Compound, Case, Theory, Remark, Cl-H bond length within the adsorbate [Å]
HCl on the Si-terminated IrSi(011) surface (axes b < a < c) with a precoverage of 12.7 F per nm², 1.57 nm² cell, rev-vdW-DF2, the surface itself rearranges; the layer rearranges into a lower form than its reference; the layer has a lower arrangement that the search missed; the search may have missed a lower arrangement of the layer; may include a further rebuilding of the surface; the layer is metastable, 1.29